Calculated properties

hybrid DFT (HSE06) predicts that platinum at an interstitial site in a-O66.67Si33.33 (averaged over sites) (remark: this method failed its lab check; a learned potential made the glass; HSE06 spreads holes too much in silica) has a (2+/+) charge transition level above the VBM of 1.25 eV, a (2+/+) charge transition level below the CBM of 6.25 eV, a (+/0) charge transition level above the VBM of 3.00 eV, a donor ionization energy (+/0) of 4.50 eV, an acceptor ionization energy (0/-) of 6.00 eV and a (0/-) charge transition level below the CBM of 1.50 eV.
r²SCAN+rVV10 gives a-Te79S14Sb7 (remark: a learned potential made the glass) a specific heat capacity in the harmonic approximation at 100 K of 0.178 J g⁻¹ K⁻¹, a specific heat capacity in the harmonic approximation at 150 K of 0.197 J g⁻¹ K⁻¹, a specific heat capacity in the harmonic approximation at 200 K of 0.206 J g⁻¹ K⁻¹, a specific heat capacity in the harmonic approximation at 250 K of 0.210 J g⁻¹ K⁻¹, a specific heat capacity in the harmonic approximation at room temperature of 0.213 J g⁻¹ K⁻¹ and a specific heat capacity in the harmonic approximation at 400 K of 0.215 J g⁻¹ K⁻¹.
DFT (r2SCAN) predicts that amorphous Zr54Ni21Cu17Si8 alloy (remark: a learned potential made the glass) has a material density of 7.00 g/cm³.
r²SCAN+rVV10 gives a-Al0.6Si0.21B0.19O1.33N0.18 (remark: a learned potential made the glass) a material density of 2.796 g/cm³, a Young's modulus (Y) of 122.781 GPa, a ⟨CN_cation⟩ of 4.127, a bond length averaged over all bonds of 1.725 angstrom and a formation energy per atom (E_form) of -2.761 eV atom⁻¹.
r²SCAN+rVV10 predicts that a-As31Ge28Se25Te16 (remark: a learned potential made the glass) has an ε_∞ of 11.3 and a static dielectric constant κ of 16.3.
r²SCAN+rVV10 gives amorphous Ge21Sb13Te66 (remark: a learned potential made the glass) a specific heat capacity in the harmonic approximation at 100 K of 0.176 J g⁻¹ K⁻¹, a specific heat capacity in the harmonic approximation at 150 K of 0.196 J g⁻¹ K⁻¹, a specific heat capacity in the harmonic approximation at 200 K of 0.204 J g⁻¹ K⁻¹, a specific heat capacity in the harmonic approximation at 250 K of 0.208 J g⁻¹ K⁻¹, a specific heat capacity in the harmonic approximation at room temperature of 0.211 J g⁻¹ K⁻¹ and a specific heat capacity in the harmonic approximation at 400 K of 0.213 J g⁻¹ K⁻¹.
r²SCAN+rVV10 predicts that a-Si0.79Ca0.21O0.97N0.55 (remark: a learned potential made the glass; this method failed its lab check; its conductivities tend to be low) has a thermal conductivity (Allen-Feldman, 100 K) of 0.441 W m-1 K-1, a thermal conductivity (Allen-Feldman, 150 K) of 0.641 W m-1 K-1, a thermal conductivity (Allen-Feldman, 200 K) of 0.784 W m-1 K-1, a thermal conductivity (Allen-Feldman, 250 K) of 0.887 W m-1 K-1, a thermal conductivity (Allen-Feldman, 400 K) of 1.07 W m-1 K-1 and a thermal conductivity (Allen-Feldman, 500 K) of 1.13 W m-1 K-1.
r²SCAN+rVV10 predicts that amorphous TeO2-doped HfO2 (9 mol% TeO2) (remark: a learned potential made the glass) has a specific heat capacity in the harmonic approximation at 500 K of 0.325 J g⁻¹ K⁻¹ and a specific heat capacity in the harmonic approximation at 600 K of 0.335 J g⁻¹ K⁻¹.